DFT results

According to r2SCAN+rVV10, a free-standing (001) film of 9 cation layers cut from rutile (P42/mnm) TiO2 (bare) (remark: not checked against measurements; the k-mesh can miss a band edge) has a depth of the bulk conduction band minimum below the mean vacuum level of the two faces of 3.65 eV.

At the harmonic transition-state theory on optB88-vdW//rev-vdW-DF2 level, the reaction RhH(PF3)* → Rh(PF3)* + H* on Al/Rh-terminated RhAl(110) (remark: the same calculation in rev-vdW-DF2 missed its lab check on barriers) shows a base-10 logarithm of the forward reaction rate constant in s⁻¹ at 200 °C of 10.4, a base-10 logarithm of the forward reaction rate constant in s⁻¹ at 300 °C of 10.9, a base-10 logarithm of the forward reaction rate constant in s⁻¹ at 400 °C of 11.2 and a log10 of the reverse reaction rate per site in s⁻¹ at unit coverages and 300 °C of 12.8.

According to r2SCAN meta-GGA, an O atom (bonded to 2 In and 1 Ga; 2.75 Å from the defect) at interstitial H (charge +1; as a hydroxyl; nearest metals Zn at 2.4 Å, In at 2.6 Å, In at 2.7 Å, Ga at 2.9 Å and In at 3.4 Å) in low-density amorphous InGaZnO₄ (5.53 g/cm³) (remark: such values missed their lab check; a learned potential made the glass; includes a lasting rearrangement of the glass) has a C_Q(¹⁷O) of 4.55 MHz and an asymmetry parameter η of the electric field gradient tensor of 0.19.

According to HSE06 hybrid DFT, a triply Ge-backbonded Ge dangling-bond defect with additional H close to where HfO₂ meets the (001) face of germanium (at a depth of 0.6 Å in Ge, measured from interface 2 between its lower (001) face and HfO₂) (remark: one site in one model; shallow levels aren't counted; a lower structure may be missing) has a Fermi-level-independent charge state within the band gap of Ge of 0.00 e.

According to r2SCAN+rVV10//rev-vdW-DF2, SiICH₃* → SiCH₃* + I* on the Si-terminated tetragonal WSi₂(112) surface (remark: not checked against measurements) has a reaction energy at infinite separation of the adsorbed species of -0.34 eV.

At the PBEsol on r2SCAN+rVV10 geometries level, a freestanding (111)-oriented nonpolar Pbcn HfO₂ thin film with a thickness of 5 cation layers (bare slab, lateral cell dimensions optimized, areas based on the original cut, indices in the 4.9 × 5.7 × 5.2 Å basis) (remark: not checked against measurements) shows a ΔE_bulk of the parent phase relative to the m-phase (P21/c) of 133.1 meV per cation.

At the rev-vdW-DF2 level, the reaction MoHCp(CO)2* → MoH(CO)2* + (Cp)* on Mo(110) (remark: this method puts whole depositions too far uphill) shows a reaction energy at infinite separation of the adsorbed species of 0.23 eV.

According to PBE0-D3(BJ)//ωB97X-D3(BJ), the gas-phase dissociative electron attachment e⁻ + SbBr2(NH2) → SbBr(NH2)⁻ + Br (remark: not checked against measurements) has a reaction threshold energy from thermochemistry at 0 K of 1.43 eV.

At the PBEsol+SOC + Landauer transport level, Ru solutes at the symmetric Σ11 (113)[11̄0] tilt boundary in fcc Ir (substitutional at Ir site, 8.16 solute atoms/nm²) (remark: the same calculation in r2SCAN missed its lab check on pure metals' clean boundaries; the solute hardly binds there; the solute's site lies off the boundary plane; may not be converged) shows a ΔRA relative to the clean boundary of 0.055 fΩ m², an area-specific resistance of 0.383 fΩ m², a R̄ of 42.6 % and a ballistic Landauer conductance per unit area of 1.113 ×10¹⁵ S/m².

At the transition-state theory on rev-vdW-DF2//r2SCAN+rVV10 level, the etch step Br2(g) → Br (on 1 Ga) + Br (on 1 N) (Br2 breaking its Br-Br bond) on bare (101̄0)-oriented GaN substrate (in-plane cell area of 0.99 nm²) (remark: not checked against measurements; a lower path may exist) shows a log₁₀[k(25 °C)/s⁻¹] for reaction from the adsorbed complex of 10.8, a log₁₀[k(250 °C)/s⁻¹] for reaction from the adsorbed complex of 11.5 and a log₁₀[k(600 °C)/s⁻¹] for reaction from the adsorbed complex of 11.8.

According to rev-vdW-DF2//r2SCAN+rVV10, the etch step (*O)SiF3 + HF(g) + HF(g) → *OH + HF(g) + SiF4(g) (HF breaking the last Si-O back bond, with a second HF as the proton's relay; once the site has reacted with 1 HF) on (0001) face of alpha-quartz SiO₂ bearing 9.7 fluorine atoms per square nanometer (in-plane cell area of 1.44 nm²) (remark: not checked against measurements) has a reaction energy from separated reactants to separated products of -0.19 eV, an E(adsorbed products) − E(separated reactants) of -0.93 eV and a combined desorption energy of the two volatile products of 0.74 eV.

According to HSE06 ΔSCF, an O atom (bonded to 2 Ge at 1.78 to 1.80 Å with an angle of 136°; 0.2 Å into the amorphous Al2O3 from the interface) in a stack of Al2O3 on Ge(001) (remark: atoms' shifts narrowly missed their lab check; one small model of the interface) has an O 1s core-electron binding energy shift (ΔCEBE), with the a-Al₂O₃ interior average set to zero of -0.81 eV.

According to r2SCAN+rVV10, Br2 adsorbed on Si(100)-(2×1), with one Cl on each dimer atom (coverage 0.85 per nm², intact) has a surface deformation energy of 0.00 eV, an adsorbate strain energy (distortion/interaction analysis) of 0.00 eV, an interaction energy of adsorbate and substrate frozen in their adsorbed geometries of -0.21 eV, a nonlocal dispersion contribution to the adsorption energy of -0.14 eV, an adsorption-induced change in zero-point energy of 0.01 eV and a largest harmonic wavenumber of the adsorbed species of 323 1/cm.

At the r2SCAN ΔSCF on r2SCAN+rVV10 geometries level, an O atom (bonded to C; one of 2 alike) of intact adsorbed CoCp(CO)2 on clean (111) surface of rhodium (coverage 1.01 × 10¹⁴ cm⁻²) (remark: its lab check passed, but had no case like this; at best metastable, as a reacted form is lower) shows an O 1s core-level binding energy (CLBE, Fermi-level reference, aligned to one measured peak) of 531.14 eV.

At the HSE06 hybrid DFT level, substitutional Pd on the Si site (Pd_Si) in beta-Si₃N₄ (lowest-energy configuration for each charge state) (remark: the supercell may bias an open shell's anisotropy; not checked against measurements) shows a change in defect formation energy at -1.5% volumetric strain under hydrostatic deformation, charge state -2, Fermi level at the VBM of 326 meV, a change in defect formation energy at +1.5% volumetric strain under hydrostatic deformation, charge state -2, Fermi level at the VBM of -326 meV, a ΔE_form (-2% biaxial strain, (001) plane, q = -2, EF at VBM) of 444 meV, a ΔE_form (+2% biaxial strain, (001) plane, q = -2, EF at VBM) of -546 meV, a strain-induced shift in formation energy for the lowest-energy defect orientation, uniaxial stress along [100], -1% strain, q = -2, EF = E_VBM of 0 meV and a strain-induced shift in formation energy for the lowest-energy defect orientation, uniaxial stress along [100], +1% strain, q = -2, EF = E_VBM of -117 meV.

According to HSE06 hybrid DFT, the complex formed by substitutional Si on the Al site and a missing Al atom (Si_Al–V_Al) in alpha-Al₂O₃ (R3̄c) (charge 0, spin 1, about C1 symmetry, nucleus: Al with 6 O at 1.82 to 1.99 Å, 1.94 Å from the atom with the most spin) (remark: the isotropic part lacks core polarization) has a principal ²⁷Al hyperfine coupling of smallest magnitude of -10.1 MHz, a principal ²⁷Al hyperfine coupling of second-largest magnitude of -12.0 MHz and a ²⁷Al principal hyperfine constant Aii (largest in magnitude) of -12.0 MHz.

According to optB88-vdW//rev-vdW-DF2, RuH(PF₂)₂(PF₃)* → Ru(PF₂)₂(PF₃)* + H* on Ru(0001) (remark: the same calculation in rev-vdW-DF2 missed its lab check) has an ETS − EIS, with the adsorbed reactant as initial state of 0.18 eV.

At the ωB97M-V/SMD//B3LYP-D4 level, the Si–F bond-breaking reaction of Si(SiH₃)₃–F, a cluster model for Si following halogen-based etching, with OH⁻(aq) (1 further explicit water, etchant at 1 mol/L, associative path) (remark: this method missed its lab check; the change with temperature is unreliable; rough, as its top isn't a saddle; with so few waters the separated reactants lie too high, so the etchant seems too reactive) shows an effective activation Gibbs energy at 80 °C (maximum rise above the lowest preceding minimum, reactants included) of 36.5 kJ/mol and a base-10 logarithm of the per-bond Eyring rate in s⁻¹ at 80 °C and an etchant concentration of 1 mol L⁻¹ of 7.5.

At the GGA-PBEsol level, oxygen atoms inserted at random interstitial positions in cubic CoSi₂ (cobalt silicide) (Fm3̄m) (concentration of 12.1 per 100 host sites) shows a typical O–O nearest-neighbor distance of 2.81 Å, a typical interatomic distance from oxygen to the closest cobalt atom of 1.95 Å, a typical interatomic distance from oxygen to the closest silicon atom of 1.70 Å, a typical Co–Co nearest-neighbor distance of 3.65 Å, a typical interatomic distance from cobalt to the closest silicon atom of 2.22 Å and a typical Si–Si nearest-neighbor distance of 2.54 Å.

At the r2SCAN ΔSCF on r2SCAN+rVV10 geometries level, an N atom (in C6H19N2Si, which has no bond to the surface; bonded to H, 2 C and Si; donating an H bond to O) of reacted SiMe2(NMe2)2 (turned into C6H19N2Si (with H from the slab, with no bond to the surface)) on TiN(111) with a mixed O/OH termination (O:OH = 2:1) filling all sites of the next N layer (coverage 1.08 × 10¹⁴ cm⁻²) (remark: its lab check passed, but had no case like this; an idealized termination; other products may be lower; the hole is probably overscreened in this small cell; a charge-transfer final state, so the main line may lie higher) shows a N 1s core-level binding energy (CLBE, Fermi-level reference, aligned to one measured peak) of 402.10 eV, a ΔEB(N 1s) relative to the substrate line of 4.88 eV and a N 1s XPS shift due to final-state effects, measured from the substrate's own peak of 2.26 eV.

At the ωB97X-D3(BJ) level, the pre-reaction complex of the gas-phase silylation NiCl₂ + Si₂H₆ → Ni(SiH₃)Cl + SiH₃Cl (total spin 1) shows an entropy with respect to the infinitely separated reactants (298 K, 1 bar) of -143.6 J/(mol K), a length of the additional Ni-H bond between the two reactants of 1.84 Å, a Mayer bond order of the additional Ni–H bond between the two reactants of 0.25, a length of the additional Ni-Si bond between the two reactants of 2.69 Å, a Mayer bond order of the additional Ni–Si bond between the two reactants of 0.25 and a net charge of the first reactant fragment from Hirshfeld population analysis of -0.26 e.

According to r2SCAN+rVV10//rev-vdW-DF2, the reaction Al(C2H5)* + H* → Al* + C2H6* on Al-terminated θ-CuAl2(001) (remark: this method puts whole depositions too far uphill) has a reaction energy at infinite separation of the adsorbed species of -0.41 eV.

At the r2SCAN+rVV10 level, an inhibitor layer of acetic acid (bound by AcOH + OH* → C2H3O2* + H2O) on a-WO₃ surface (4.1 OH nm⁻²) representing the native oxide of tungsten (supercell area of 1.46 nm²) (remark: this method missed its lab check on layers' densities and losses; another form might fill its gaps; one patch of a glass that a learned potential made) shows a number of molecules per unit area at saturation (until sites run out or further molecules gain over 0.5 eV less than the first) of 3.4 molecules per nm².

According to rev-vdW-DF2, H loss from CNH* to give CN* and H* on Si-terminated C49-TiSi₂(021) (a axis shortest, b axis longest) (remark: this method missed its lab check) has an ETS − EIS, with the adsorbed reactant as initial state of 1.03 eV.

At the ωB97M-V//ωB97X-D3(BJ) level, the gas-phase ion-pair formation e⁻ + CH2NHMe → CH3NHCH⁺ + H⁻ + e⁻ (parent molecule: methylaminomethyl radical) (remark: not checked against measurements) shows a reaction threshold energy from thermochemistry at 0 K of 10.07 eV.

At the HSE06-D3(BJ)//r2SCAN+rVV10 level, the reaction La(hfac)3* + 3 H* (on O) → La vacancy holding 3 H + La(hfac)3(g) at a top La atom (originally bonded to 6 O) on bare h-La₂O₃(0001) slab (cell area 1.20 nm²) (remark: not checked against measurements; a state may be metastable; crowded by its periodic images) shows an energy change on desorption of the etch product of 5.09 eV.

At the PBE0-D3(BJ)//ωB97X-D3(BJ) level, the gas-phase dissociative ionization e⁻ + MoO2Cl(NEt2) → MoO2(NEt2)⁺ + Cl + 2 e⁻ (remark: not checked against measurements) shows a reaction threshold energy from thermochemistry at 0 K of 12.14 eV.

At the r2SCAN meta-GGA level, the complex formed by interstitial H and interstitial N (Hᵢ–Nᵢ) in 4H-SiC (4H polytype, charge +1, Cs symmetry, local vibrational mode: the 3rd highest of 5, mainly a stretch of C-N) shows a kinetic energy fraction of the mode localized on a C neighbor at 1.09 Å from the defect H of 0.52, a fractional contribution of the defect's nitrogen atom to the kinetic energy of the mode of 0.46 and an angle between the c axis and the displacement of the defect N atom of 69 degrees.